DFT results

At the transition-state theory on ωB97M-V//r2SCAN+rVV10 level, the reaction OH* + PhPO3H2 → C6H6O3P* + H2O (PhPO3H2 = phenylphosphonic acid) on a-SiO2 with an OH site density of 4.1 sites/nm² (1.45 nm² slab cell, gas phase at 10 Pa) (remark: r2SCAN+rVV10 missed its lab check on sticking probabilities; one patch of a glass that a learned potential made; the slab has a lower form) shows an activation energy for reaction out of the adsorbed state from the Arrhenius equation at 250 °C of 0.83 eV, a log10 of the rate constant from the adsorbed state in s⁻¹ at 250 °C of 4.4, a log10 of the backward rate constant (s⁻¹) at 250 °C of 6.3 and a log10 of the reaction probability at 250 °C of -0.3.